Computed values

According to PBEsol, a substitutional Pb impurity at the Na site (site 1 of 2) in KNa2SbCl6 (space group R3) (1/8 substitution) has a net magnetic moment of the simulation cell (spin only) of 1 μB and a maximum spin magnetic moment on a single atom of 0.144 μB. According to LDA, C substituting for N (site 3 of 5) in YSc7N8 (space group P4/mmm) (6.25% C) (remark: doubtful) has a net magnetic moment of the simulation cell (spin only) of 0.152 μB and a maximum spin magnetic moment on a single atom of 0.030 μB. At the AK13 level, a substitutional Si impurity at the P site in α-CuP2O4H4 (x_Si = 25%) shows a net magnetic moment of the simulation cell (spin only) of 1 μB and a maximum spin magnetic moment on a single atom of 0.714 μB. At the HLE17 level, Ga substituting for V (4-fold site) in Sc2VO5 (space group I-4) (1 in 5) shows a net magnetic moment of the simulation cell (spin only) of 3.009 μB and a maximum spin magnetic moment on a single atom of 0.877 μB. At the PBEsol level, a substitutional Ir impurity at the Zn site in spinel zinc gallium oxide (space group Fd-3m) (1/4 substitution) shows a net magnetic moment of the simulation cell (spin only) of 2.97 μB and a maximum spin magnetic moment on a single atom of 1.643 μB. According to TASK, a substitutional Ga impurity at the Nb site in Li3NbO4 (trilithium niobate) (space group I-43m) (1/4 substitution) has a net magnetic moment of the simulation cell (spin only) of 2.001 μB and a maximum spin magnetic moment on a single atom of 0.556 μB. According to rVV10, a substitutional Cl impurity at the Se site (site 3 of 4) in GeSb4Se7 (space group P-3m1) (1/28 substitution) (remark: doubtful) has a net magnetic moment of the simulation cell (spin only) of 0.225 μB and a maximum spin magnetic moment on a single atom of 0.013 μB. According to PBEsol, Ni substituting for Au (4-fold site) in FrAuCl3 (space group I4/mmm) (1 in 8) has a net magnetic moment of the simulation cell (spin only) of 0.951 μB and a maximum spin magnetic moment on a single atom of 0.615 μB. At the PBEsol+D3(BJ) level, a substitutional P impurity at the S site in rubidium potassium sulfide Rb3KS2 (space group P-4m2) (1/8 substitution) shows a net magnetic moment of the simulation cell (spin only) of 1.001 μB. At the TASK level, C substituting for N (site 1 of 8) in Sc2InAlN4 (space group Pmm2) (6.25% C) shows a net magnetic moment of the simulation cell (spin only) of 0.919 μB and a maximum spin magnetic moment on a single atom of 0.284 μB. At the TASK level, a neutral Ta vacancy in LiSr3TaO6 (space group R-3c) (44-atom cell) shows a net magnetic moment of the simulation cell (spin only) of 5 μB and a maximum spin magnetic moment on a single atom of 0.562 μB. At the r2SCAN level, a substitutional Ru impurity at the Al site in calcium titanate-type magnesium aluminium oxide (1/12 substitution) shows a net magnetic moment of the simulation cell (spin only) of 1 μB and a maximum spin magnetic moment on a single atom of 0.678 μB. According to OFR2, V substituting for Zr in Ruddlesden-Popper Ba2ZrO4 (space group I4/mmm) (1 in 5) has a net magnetic moment of the simulation cell (spin only) of 1 μB and a maximum spin magnetic moment on a single atom of 0.914 μB. At the r2SCAN+rVV10 level, a neutral I vacancy in a sheet of Mg2MnI6 (36-atom cell) shows a net magnetic moment of the simulation cell (spin only) of 19 μB and a maximum spin magnetic moment on a single atom of 4.519 μB. At the r2SCAN level, a neutral Li interstitial in Zr3GeO8 (space group I-42m) (24-atom cell) shows a net magnetic moment of the simulation cell (spin only) of 1 μB and a maximum spin magnetic moment on a single atom of 0.183 μB. According to LDA, a substitutional C impurity at the O site (4-fold site) in high-pressure clinoenstatite (magnesium metasilicate) (space group C2/c) (1/24 substitution) has a net magnetic moment of the simulation cell (spin only) of 2 μB and a maximum spin magnetic moment on a single atom of 1.495 μB.